{"compound": "Nb2CP", "space_group": "P6_3/mmc, hexagonal", "system": "neutral niobium vacancy (V_Nb), 32-site supercell", "method": "DFT (r2SCAN)", "average DOS within approximately ±0.4 eV of the Fermi level [states/eV per atom]": 0.266}
{"compound": "HfTaNbC3", "space_group": "Imm2, orthorhombic", "system": "nitrogen substituting for carbon (N_C) (site 2 of 3), 16.7% N-doped", "method": "DFT (PBEsol)", "average DOS within approximately ±0.4 eV of the Fermi level [states/eV per atom]": 0.274}
{"compound": "TiTaNbC3", "space_group": "P3m1, trigonal", "method": "DFT (LDA)", "average DOS within approximately ±0.4 eV of the Fermi level [states/eV per atom]": 0.323}
{"compound": "Ca2Cu6P5", "space_group": "I4/mmm, tetragonal", "method": "AM05", "average DOS within approximately ±0.4 eV of the Fermi level [states/eV per atom]": 0.196}
{"compound": "Ti4NbC2N3", "space_group": "R3m, rhombohedral", "method": "DFT (PBEsol)", "average DOS within approximately ±0.4 eV of the Fermi level [states/eV per atom]": 0.371}
{"compound": "Cu3Zn2Pd", "space_group": "P-3m1, trigonal", "method": "revPBE", "average DOS within approximately ±0.4 eV of the Fermi level [states/eV per atom]": 0.332}
{"compound": "TaMo3S6Se2", "space_group": "Imm2", "system": "neutral S vacancy (next to 3 Mo), 24-atom cell", "method": "optB88-vdW", "average DOS within approximately ±0.4 eV of the Fermi level [states/eV per atom]": 0.311}
{"compound": "HfTiN", "space_group": "Cmmm, orthorhombic", "system": "neutral antisite titanium on the hafnium sublattice (Ti_Hf), 24-site supercell", "method": "optB88-vdW", "average DOS within approximately ±0.4 eV of the Fermi level [states/eV per atom]": 0.506}
{"compound": "BaMg2", "space_group": "P6_3/mmc, hexagonal", "method": "DFT (PBEsol)", "average DOS within approximately ±0.4 eV of the Fermi level [states/eV per atom]": 0.844}
{"compound": "ε-FeSi-type NiSi", "system": "bismuth substituting for silicon (Bi_Si), 25% Bi-doped", "method": "revPBE", "average DOS within approximately ±0.4 eV of the Fermi level [states/eV per atom]": 0.499}
{"compound": "Zr4Al2CN", "space_group": "P-3m1", "method": "DFT (PBEsol)", "average DOS within approximately ±0.4 eV of the Fermi level [states/eV per atom]": 0.377}
{"compound": "InGaNAs", "space_group": "R3m", "system": "neutral Ga-on-As antisite, 28-atom cell", "method": "DFT (r2SCAN)", "average DOS within approximately ±0.4 eV of the Fermi level [states/eV per atom]": 0.145}
{"compound": "CuZnO2", "space_group": "Pmma", "method": "DFT (PBEsol)", "average DOS within approximately ±0.4 eV of the Fermi level [states/eV per atom]": 0.330}
{"compound": "Fe3Ga", "space_group": "P4/mmm", "system": "Sn substituting for Ga, under -0.75% of biaxial strain in the (001) plane, 1 in 8", "method": "DFT (PBEsol)", "average DOS within approximately ±0.4 eV of the Fermi level [states/eV per atom]": 0.631, "spin polarization P close to the Fermi level [%]": -29.14, "net μ_spin per cell [Bohr magnetons]": 54.98, "maximum local spin moment [Bohr magnetons]": 2.342}
{"compound": "TaTi2Si3C6", "space_group": "P3m1", "system": "N substituting for C (site 5 of 6), 4.17% N", "method": "DFT (r2SCAN)", "remark": "doubtful", "average DOS within approximately ±0.4 eV of the Fermi level [states/eV per atom]": 0.142}
{"compound": "Ge2Si3C3Sn2", "space_group": "Cm, monoclinic", "method": "DFT (PBE)", "average DOS within approximately ±0.4 eV of the Fermi level [states/eV per atom]": 0.095}